formula & symmetry & system & functional & remark & theoretical smallest direct gap [eV] \\
\hline
PbSnSSe(010) surface & Cm, monoclinic & film thickness 4.2 Å & HISS & - & 2.147 \\
Ba$_4$P$_2$O(110) surface & Cmce, orthorhombic & film thickness 16.2 Å & HSE06 & - & 1.546 \\
TaRuCoZn intermetallic & F$\bar{4}$3m, cubic & - & HSE06 & doubtful & 0.243 \\
RuSeTe(001) surface & P2$_1$3, cubic & film thickness 12.3 Å & MS0 & - & 1.013 \\